[SevenNet-l3i5 (machine-learned potential)] BaCa3Ge2 in Pmc21: Voigt–Reuss–Hill shear modulus = 14.16 GPa, Young's modulus E in the Hill approximation = 37.08 GPa, Poisson's ratio (Hill) = 0.309, aggregate compressional wave velocity V_P = 3.794 km/s, v_t (polycrystal) = 1.994 km/s, Debye temperature (elastic) = 210.6 K